First-principles data

rev-vdW-DF2 predicts that W2Pt2S3Se5 (Pm, monoclinic) has a density of electronic states g(E) within roughly 0.4 eV on either side of the Fermi level of 0.234 states/eV per atom.
DFT-HSE06 gives Pd5Ag2Cu2Sn3 (Imm2, orthorhombic) (+2.4% uniaxial strain along [001]) a density of electronic states g(E) within roughly 0.4 eV on either side of the Fermi level of 0.291 states/eV per atom.
DFT-HSE06 predicts that V2Pd2GeSi (Pmc21) (on the lattice of Ta2Pd2GeSi) has a density of electronic states g(E) within roughly 0.4 eV on either side of the Fermi level of 0.404 states/eV per atom, a spin polarisation near the Fermi level of -5.58 % and a highest spin magnetic moment among all atomic sites of 2.280 μ_B.
DFT-PBEsol predicts that MgSn2HgSe4 (Imma, orthorhombic) (Imma order with 62% unlike pairs) has a density of electronic states g(E) within roughly 0.4 eV on either side of the Fermi level of 0.258 states/eV per atom and an energy difference ΔE with respect to the P2/m ordered configuration of 8.015 meV atom⁻¹.
TM predicts that Pt2NiAl3 (P-4m2, tetragonal) has a density of electronic states g(E) within roughly 0.4 eV on either side of the Fermi level of 0.514 states/eV per atom.
DFT-PBEsol gives TcPdO4 (P21/c, monoclinic) (+3% biaxial strain in the (001) plane) a density of electronic states g(E) within roughly 0.4 eV on either side of the Fermi level of 0.578 states/eV per atom and a ⟨σ_∥⟩ (tension positive) of 6.230 GPa.
r2SCAN+SOC predicts that Nb10Ge7 (P-31m, trigonal) has a density of electronic states g(E) within roughly 0.4 eV on either side of the Fermi level of 0.496 states/eV per atom.
DFT-r2SCAN gives Pb4P5N3 (R3, rhombohedral) a density of electronic states g(E) within roughly 0.4 eV on either side of the Fermi level of 0.335 states/eV per atom.
DFT-r2SCAN gives Au8Ag2InGa (P2/m) a density of electronic states g(E) within roughly 0.4 eV on either side of the Fermi level of 0.281 states/eV per atom.
DFT-r2SCAN gives Lu6TaO12 (R-3) (on the lattice of Y6TaO12) (remark: doubtful: the average over energy may be far from the value at the Fermi level itself, and can even change the other way) a density of electronic states g(E) within roughly 0.4 eV on either side of the Fermi level of 0.553 states/eV per atom.
DFT-r2SCAN predicts that Zr2MnCu (Immm) (-1.5% biaxial strain in the (001) plane) has a density of electronic states g(E) within roughly 0.4 eV on either side of the Fermi level of 0.766 states/eV per atom, a ΔE vs. the undeformed cell of 5.188 meV atom⁻¹ and a ⟨σ_∥⟩ (tension positive) of -3.017 GPa.
DFT-HSE06 predicts that Mg2Pd5Ag3Au2 (Cm, monoclinic) (at 2.5 GPa) has a density of electronic states g(E) within roughly 0.4 eV on either side of the Fermi level of 0.248 states/eV per atom.
DFT-r2SCAN gives ZrTiNi2Ge2 (Pmn21, orthorhombic) (remark: doubtful: the average over energy may be far from the value at the Fermi level itself, and can even change the other way) a density of electronic states g(E) within roughly 0.4 eV on either side of the Fermi level of 0.470 states/eV per atom.
MS-B86bl gives HfNb3O8 (R-3m, rhombohedral) (+2% biaxial strain in the (0001) plane, other dimensions held) a density of electronic states g(E) within roughly 0.4 eV on either side of the Fermi level of 0.785 states/eV per atom.
DFT-r2SCAN gives IrCo12Ga3 (P4/mmm) a density of electronic states g(E) within roughly 0.4 eV on either side of the Fermi level of 0.702 states/eV per atom, a spin polarisation near the Fermi level of -52.55 % and a highest spin magnetic moment among all atomic sites of 1.812 μ_B.
AM05 gives Hf4Ta4MnFe7 (P-43m, cubic) a density of electronic states g(E) within roughly 0.4 eV on either side of the Fermi level of 0.736 states/eV per atom, a spin polarisation near the Fermi level of 37.99 % and a highest spin magnetic moment among all atomic sites of 0.625 μ_B.
DFT-PBEsol predicts that Sc2Pd4ZnIn (C2, monoclinic) has a density of electronic states g(E) within roughly 0.4 eV on either side of the Fermi level of 0.551 states/eV per atom and an energy difference ΔE with respect to the R-3m ordered configuration of -1.838 meV atom⁻¹.
HSE12 gives AgIn5 (I4/mcm, tetragonal) (at 1 GPa) (remark: doubtful) a density of electronic states g(E) within roughly 0.4 eV on either side of the Fermi level of 0.299 states/eV per atom.
DFT-PBEsol gives Mg4Ta2Ni3Pd3 (P4/mmm, tetragonal) a density of electronic states g(E) within roughly 0.4 eV on either side of the Fermi level of 0.532 states/eV per atom.
HISS gives Ti4Nb4W4CoCu3 (P-43m, cubic) a density of electronic states g(E) within roughly 0.4 eV on either side of the Fermi level of 0.604 states/eV per atom, a spin polarisation near the Fermi level of 8.93 % and a highest spin magnetic moment among all atomic sites of 1.843 μ_B.
DFT-HSE06 gives Ti3Ir2NiIn2Si (Ama2, orthorhombic) a density of electronic states g(E) within roughly 0.4 eV on either side of the Fermi level of 0.240 states/eV per atom.
HSE06+D3(BJ) gives Pt5SSe4Te5 (P3m1, trigonal) (+1% biaxial strain in the (0001) plane, other dimensions held) a density of electronic states g(E) within roughly 0.4 eV on either side of the Fermi level of 0.309 states/eV per atom.
SCAN gives Ru6Al5Ge (Cmmm, orthorhombic) a density of electronic states g(E) within roughly 0.4 eV on either side of the Fermi level of 0.630 states/eV per atom.
DFT-HSE06 gives Sn3CGe2 (P-4m2) a density of electronic states g(E) within roughly 0.4 eV on either side of the Fermi level of 0.075 states/eV per atom.
rev-vdW-DF2 gives HfTi2PtSe8 (P2/m) a density of electronic states g(E) within roughly 0.4 eV on either side of the Fermi level of 0.366 states/eV per atom.
LAK predicts that Ta4VW (Pmma, orthorhombic) has a density of electronic states g(E) within roughly 0.4 eV on either side of the Fermi level of 1.138 states/eV per atom.
DFT-HSE06 predicts that Hf2WSi3C6 (P3m1, trigonal) has a density of electronic states g(E) within roughly 0.4 eV on either side of the Fermi level of 0.141 states/eV per atom.
DFT-HSE06 predicts that La6GeTe3S2 (C2/m, monoclinic) (+1.2% uniaxial strain along [010]) has a density of electronic states g(E) within roughly 0.4 eV on either side of the Fermi level of 0.370 states/eV per atom, a ΔE vs. the undeformed cell of 1.054 meV atom⁻¹ and a uniaxial normal stress (compression negative) of 0.879 GPa.
r2SCAN+rVV10 predicts that Mo3VS8 (P63/mmc, hexagonal) has a density of electronic states g(E) within roughly 0.4 eV on either side of the Fermi level of 0.329 states/eV per atom and an energy difference ΔE with respect to the Pmm2 ordered configuration of 2.419 meV atom⁻¹.
DFT-r2SCAN predicts that V3IrRh (I4mm, tetragonal) has a density of electronic states g(E) within roughly 0.4 eV on either side of the Fermi level of 0.950 states/eV per atom and an energy difference ΔE with respect to the Cmmm ordered configuration of 2.930 meV atom⁻¹.
DFT (LDA) predicts that Cu3GeS4 (Pmn21, orthorhombic) (on the lattice of Ag3GeS4) has a density of electronic states g(E) within roughly 0.4 eV on either side of the Fermi level of 0.735 states/eV per atom.
vdW-DF-cx predicts that Ru2BC (P-6m2) has a density of electronic states g(E) within roughly 0.4 eV on either side of the Fermi level of 0.388 states/eV per atom.